Nb2Si3C3Sn2 in P3m1
functional: DFT-LDA
calculated band gap: 0.00 eV

KF in Fm-3m
functional: GGA-PBEsol
calculated band gap: 5.84 eV
measured: band gap 10.8 eV (rock salt, mostly low-temperature values)

ordered AgTa0.5Nb0.5O3 in R-3
functional: HSE06@PBE
calculated band gap: 3.43 eV

W2MoS9 in P-3m1
functional: GGA-PBEsol
calculated band gap: 0.00 eV

As2OTe2 in P4/nmm, 2 GPa
functional: PBE+D3
calculated band gap: 0.00 eV

GaNbTe4 in P2/m
functional: HSE
calculated band gap: 0.00 eV

Ge3Si2C in P3m1, -0.5% equibiaxial strain in (0001)
functional: GGA-PBE
calculated band gap: 0.00 eV

Cs2O, two-dimensional crystal
functional: HSE
calculated band gap: 1.44 eV

La2YLuO6 in P3m1
functional: DFT-LDA
calculated band gap: 3.28 eV

SrMn2BiO6 in I4mm, uniaxial [100] strain of -3.6%, laterally clamped
functional: GGA-PBEsol
calculated band gap: 0.00 eV

GeSi2O6 in C2, +1.5% equibiaxial strain in (100)
functional: HSE06@PBE
calculated band gap: 6.26 eV

ordered Hf0.5Zr0.5O2 in C2/m, -0.5% equibiaxial strain in (010)
functional: GGA-PBEsol
calculated band gap: 3.35 eV

Ti6VSiC4 in P-6m2, +3% equibiaxial strain in (10-10)
functional: GGA-PBEsol
calculated band gap: 0.00 eV

KNaH4N2 in Pm
functional: PBE0
calculated band gap: 4.21 eV

Ge4TeSe3 in R3m, +2.4% uniaxial strain along [0001]
functional: rSCAN
remark: doubtful: the k-points may have missed a band edge, or a crossing of bands
calculated band gap: 0.21 eV

RuBr3 in P63/mcm, +2.4% (0001) biaxial strain, out-of-plane dimension fixed
functional: r2SCAN+D3(BJ)
calculated band gap: 0.00 eV

KYTi2O6 in P4/mmm
functional: HSEsol
calculated band gap: 3.04 eV

PtPd2NiGe4 in Pm, -1.5% equibiaxial strain in (001)
functional: AM05
calculated band gap: 0.00 eV

ZrO2 in P42/nmc, at 3 GPa
functional: HSE
calculated band gap: 5.70 eV
measured: ZrO2 (tetragonal, P42/nmc) at ambient pressure: band gap 5.8 eV

TiO2-B, +1.6% equibiaxial strain in (001)
functional: GGA-PBEsol
calculated band gap: 2.64 eV
measured: TiO2 (TiO2 (B), C2/m): band gap 3.0 eV (n-type)

Li2TaAsO6 in R-3
functional: revTPSS
calculated band gap: 2.86 eV

ScGaS3 in P3m1, 0.5 GPa
functional: HSEsol
calculated band gap: 2.30 eV

CoIrCuAl in I-4m2
functional: r²SCAN
calculated band gap: 0.00 eV

ordered In0.75Ga0.25S in P3m1, keeping the In3GaSe4 lattice
functional: HSE06@PBE
calculated band gap: 0.99 eV